Computed values

[WC] molybdenum disulphide, sheet: E_vac − E_VBM = 5.99 eV
[DFT (r2SCAN)] tin diselenide, sheet, parallel-stacked bilayer with Se directly above non-interfacial Se: E_vac − E_VBM = 6.30 eV
[HSE06@PBE] WSSe, sheet (remark: doubtful): E_vac − E_VBM = 5.20 eV
[DFT (PBE)] ZrSSe, sheet, two layers, turned 180°, Se over Zr (remark: doubtful): E_vac − E_VBM = 5.75 eV
[DFT-LDA] GeSb2Se4, sheet (remark: doubtful): E_vac − E_VBM = 5.85 eV
[HSEsol] BiSbSe2Te, sheet, two layers, parallel, Se over Se (remark: doubtful): E_vac − E_VBM = 5.79 eV
[PBE+D3(BJ)] Sb2SeTe2, sheet, parallel-stacked bilayer, Te on top of Te (remark: doubtful): E_vac − E_VBM = 5.26 eV
[PBE+D3(BJ)] cadmium chloride, sheet, parallel-stacked bilayer with Cl directly above non-interfacial Cl: E_vac − E_VBM = 7.99 eV
[HSE06@PBE] PbCl2, sheet: E_vac − E_VBM = 8.05 eV
[HSEsol] In2S3, sheet, two layers, parallel, S over S: E_vac − E_VBM = 7.50 eV
[rev-vdW-DF2] CrPCl, sheet, two layers, turned 180°, P over P (remark: doubtful): E_vac − E_VBM = 6.38 eV
[r2SCAN+D3(BJ)] ordered In0.5Ga0.5Se, sheet, 180°-twisted bilayer with Se in the hollow position (remark: doubtful): E_vac − E_VBM = 5.55 eV
[PBE+D3(BJ)] ordered InSe0.5S0.5, sheet, untwisted bilayer, Se facing a hollow of the other layer (remark: doubtful): E_vac − E_VBM = 6.02 eV
[HSE06@PBE] indium monoselenide, sheet: E_vac − E_VBM = 6.44 eV
[PBE+D3(BJ)] platinum disulfide, sheet, 180°-twisted bilayer, S-on-S stacking: E_vac − E_VBM = 6.03 eV
[rev-vdW-DF2] SnBiSbTe4, sheet, two layers, turned 180°, Te over a deeper Te: E_vac − E_VBM = 5.01 eV
[DFT-LDA] GST124, sheet (remark: doubtful): E_vac − E_VBM = 4.76 eV
[MS2] gallium(II) sulfide, sheet: E_vac − E_VBM = 6.51 eV
[HSE03] GeSSe, sheet, 180°-twisted bilayer, Se-on-Se stacking (remark: doubtful): E_vac − E_VBM = 6.34 eV
[PBE+D3(BJ)] Sb2Se2Te, sheet (remark: doubtful): E_vac − E_VBM = 4.91 eV
[DFT (PBEsol)] molybdenum ditelluride, sheet, 180°-twisted bilayer, Te-on-Te stacking: E_vac − E_VBM = 4.03 eV
[r2SCAN+rVV10] PtSe2, sheet: E_vac − E_VBM = 5.95 eV
[PBE+D3(BJ)] BiSbSTe2, sheet, two layers, parallel, Te over Sb (remark: doubtful): E_vac − E_VBM = 5.94 eV
[r2SCAN+D4] ordered AlSe0.5S0.5, sheet, 180°-twisted bilayer, Se-on-S stacking: E_vac − E_VBM = 6.14 eV